First-principles data

When the (010) surface plane of AgCd2InS4 (Cm, #8) is calculated with the study of adsorption in HSE06+D4 (starting from r2SCAN's structures), the ΔE_ads(CO) at the HSE06-D4 level is -0.45 eV.

We ran the study of adsorption in HSE06+D4 (starting from r2SCAN's structures) on the (100) surface plane of ordered Mg0.25Zn0.75Se (P-43m, #215) and found that its ΔE_ads(CO) at the HSE06-D4 level is -0.25 eV.

We ran the study of adsorption in HSE06+D4 (starting from r2SCAN+rVV10's structures) on the (100) surface plane of Ag2HgGeTe2S2 (C2, #5) and found that its ΔE_ads(CO) at the HSE06-D4 level is -0.24 eV.

When the (0001) surface plane of SnSiTe3 (P-31m, #162) is calculated with the study of adsorption in HSE06+D4 (starting from r2SCAN+rVV10's structures), the ΔE_ads(CO) at the HSE06-D4 level is -0.14 eV.

When the (112) surface plane of CuAu-type In0.5Ga0.5As is calculated with the study of adsorption in HSE06+D4 (starting from r2SCAN's structures), the ΔE_ads(CO) at the HSE06-D4 level is -0.40 eV.

When the (10-1) surface of AlSb2Se2Br4 (P-1) is calculated with the study of adsorption in HSE06+D4 (starting from r2SCAN+rVV10's structures), the ΔE_ads(CO) at the HSE06-D4 level is -0.30 eV.

We ran the study of adsorption in HSE06+D4 (starting from r2SCAN+rVV10's structures) on the (101) surface plane of K2GeBr4Cl2 (I4/mmm, #139) and found that its ΔE_ads(CO) at the HSE06-D4 level is -0.23 eV.

We ran the study of adsorption in HSE06+D4 (starting from r2SCAN's structures) on the (110) surface plane of Zn2AsI (I-42d, #122) and found that its ΔE_ads(CO) at the HSE06-D4 level is -0.33 eV.

When the (101) surface plane of AgCd2AlTe4 (I-42m, #121) is calculated with the study of adsorption in HSE06+D4 (starting from r2SCAN+rVV10's structures), the ΔE_ads(CO) at the HSE06-D4 level is -0.34 eV.

When the (11-20) surface of Mg2ZnP2 (P3m1) is calculated with the study of adsorption in HSE06+D4 (starting from r2SCAN+rVV10's structures), the ΔE_ads(CO) at the HSE06-D4 level is -0.43 eV.

When the (111) surface of Zr4Rh2N (Fd-3m) is calculated with the study of adsorption in HSE06+D4 (starting from r2SCAN's structures), the ΔE_ads(CO) at the HSE06-D4 level is -3.20 eV.

We ran the study of adsorption in HSE06+D4 (starting from r2SCAN+rVV10's structures) on the (11-24) surface plane of ordered InTe0.5Se0.5 (P-6m2, #187) and found that its ΔE_ads(CO) at the HSE06-D4 level is -0.51 eV.

When the (100) surface plane of B1 SrO is calculated with the study of adsorption in HSE06+D4 (starting from r2SCAN+rVV10's structures), the ΔE_ads(CO) at the HSE06-D4 level is -0.90 eV.

When the (010) surface of MgSiAsP (Cc) (slab: large) is calculated with the study of adsorption in HSE06+D4 (starting from r2SCAN's structures), the ΔE_ads(CO) at the HSE06-D4 level is -0.61 eV.

When the (40-1) surface plane of NbW4 (C2/m, #12) is calculated with the study of adsorption in HSE06+D4 (starting from r2SCAN's structures), the ΔE_ads(CO) at the HSE06-D4 level is -2.83 eV.

When the (001) surface of Zn3Mo2O9 (P21/m) is calculated with the study of adsorption in HSE06+D4 (starting from r2SCAN's structures), the ΔE_ads(CO) at the HSE06-D4 level is -0.61 eV.

When the (0001) surface of Ca2CuZn2P3 (P63/mmc) is calculated with the study of adsorption in HSE06+D4 (starting from r2SCAN's structures), the ΔE_ads(CO) at the HSE06-D4 level is -0.32 eV.

We ran the study of adsorption in HSE06+D4 (starting from r2SCAN+rVV10's structures) on the (0001) surface plane of TlErTe2 (R-3m, #166) and found that its ΔE_ads(CO) at the HSE06-D4 level is -0.27 eV.

When the (11-2) surface of Bi4Sb2S9 (C2/c) is calculated with the study of adsorption in HSE06+D4 (starting from r2SCAN+rVV10's structures), the ΔE_ads(CO) at the HSE06-D4 level is -0.22 eV.

We ran the study of adsorption in HSE06+D4 (starting from r2SCAN's structures) on the (31-2) surface plane of Ti3Ta2C4 (C2/m, #12) and found that its ΔE_ads(CO) at the HSE06-D4 level is -2.715 eV.

We ran the study of adsorption in HSE06+D4 (starting from r2SCAN's structures) on the (0001) surface of Ag6TcF12 (R-3) and found that its ΔE_ads(CO) at the HSE06-D4 level is -0.65 eV.

We ran the study of adsorption in HSE06+D4 (starting from r2SCAN's structures) on the (010) surface plane of MgZr2N3 (Pnma, #62) and found that its ΔE_ads(CO) at the HSE06-D4 level is -0.80 eV.

We ran the study of adsorption in HSE06+D4 (starting from r2SCAN's structures) on the (311) surface plane of ScZrOs2 (Fm-3m, #225) and found that its ΔE_ads(CO) at the HSE06-D4 level is -3.45 eV.

When the (122) surface plane of Ti3Mo3B4 (Amm2, #38) is calculated with the study of adsorption in HSE06+D4 (starting from r2SCAN's structures), the ΔE_ads(CO) at the HSE06-D4 level is -2.589 eV.